Task: estimate the r2SCAN+rVV10 result for adsorption of CF2 on bare hexagonal La2O3(0001) (molecular adsorption, coverage 0.83 nm⁻²) (remark: at best metastable, as a reacted form is lower in r2SCAN+rVV10).
Answer: shortest bond length between an F atom of the adsorbate and an La atom of the surface 2.69 angstrom, shortest bond length between an C atom of the adsorbate and an La atom of the surface 2.63 angstrom, shortest bond length between an C atom of the adsorbate and an O atom of the surface 1.36 angstrom and largest change in d(C–F) from the free to the adsorbed molecule 0.160 angstrom